Hg2MoO4·H2O [C2/c], no spin | r²SCAN+rVV10 | mean atomic volume: 14.8 Å3/atom
RbLiSn2Te3 [R3m] | r²SCAN+rVV10 | formation energy per atom: -0.66 eV/atom
divanadium pentoxide (V$_{2}$O$_{5}$) [C2] | DFT-r2SCAN | mass per unit volume: 3.72 g/cc | energy relative to competing phases: 58 meV per atom | E$_{coh}$: 5.78 eV/atom [observed: V2O5 (Pmmn): cohesive energy 5.6292 eV per atom (0 K); V2O5 (shcherbinaite, Pmmn): density 3.36 g/cm³ (synthetic)]
Y$_{2}$Zn$_{2}$Al [Immm] | DFT-PBE | formation energy per atom: -0.39 eV/atom
CsRh$_{2}$Bi$_{2}$ [I4/mmm] | DFT-r2SCAN | mass per unit volume: 8.53 g/cc | energy relative to competing phases: -37 meV per atom | E$_{coh}$: 3.55 eV/atom | DOS at the Fermi level: 0.33 per eV per atom
BaSbO$_{3}$Se [R-3] | DFT-r2SCAN | magnetization M: 0.00 μ_B/atom
LiThCu$_{4}$ [F-43m] | DFT-PBE | formation energy per atom: -0.15 eV/atom
Cu4TiTe4 [P-43m] | DFT-HSE06 | calculated E$_{g}$: 1.67 eV